PBE+D3(BJ) predicts that a freestanding sheet of MnBi2Te4 in R-3m (1 layer) has a cleavage energy E_cl of 0.45 J/m².
DFT-LDA predicts that a freestanding sheet of GeBiSbTe4 in R3m (2 layers) has a cleavage energy E_cl of 0.28 J/m².
rev-vdW-DF2 gives a freestanding sheet of boron nitride (BN) in P-6m2 (3 layers) a cleavage energy E_cl of 0.38 J/m².
PET-OMAD-S+D3(BJ) (machine-learned potential) gives a freestanding sheet of WMo2S6 in Cm (3 layers) a cleavage energy E_cl of 0.93 J/m².
DFT-LDA predicts that a freestanding sheet of WSSe in R3m (2 layers) has a cleavage energy E_cl of 0.23 J/m².